Simulation summary

Compound, Space group, Case, Method, Remark, Result
AlN, -, "carbon replacing nitrogen adjacent to germanium replacing aluminum, charge +1, spin 1/2, about Cs symmetry, nucleus: N with 4 Al at 1.86 to 1.91 Å, 3.15 Å from the atom with the most spin, mean of 2 alike", r2SCAN on HSE06 geometries, in a test radical the isotropic part was over 25% off the all-electron value, isotropic ¹⁴N hfcc 2.62 MHz; nitrogen-14 anisotropic hyperfine parameter (A∥ − a)/2 1.70 MHz
wurtzite GaN, P63mc, "Be on Ga's site, charge 0, spin 1/2, about C3v symmetry, nucleus: N with 4 Ga at 1.95 Å, 2.99 Å from the atom with the most spin, mean of 3 alike", DD-PBE0 on HSE06 geometries, -, isotropic ¹⁴N hfcc 3.69 MHz; nitrogen-14 anisotropic hyperfine parameter (A∥ − a)/2 2.66 MHz; ¹⁴N quadrupole coupling constant e²qQ/h 0.23 MHz; net unpaired spin inside the atomic Voronoi polyhedron 0.046 electrons